Calculated properties

one HCl molecule on free-standing graphene with a six-atom hole (one ring) whose 6 rim atoms are replaced by N by transition-state theory on HSE06-D3(BJ) on r2SCAN+rVV10 geometries (remark: not checked against measurements; rough, by a factor of ten or more; no tunnelling) => log10 of the number of permeation-barrier crossings per pore per second from feed gas at 1 bar and 25 °C -7.2, log10 of the number of permeation-barrier crossings per pore per second from feed gas at 1 bar and 400 °C -0.6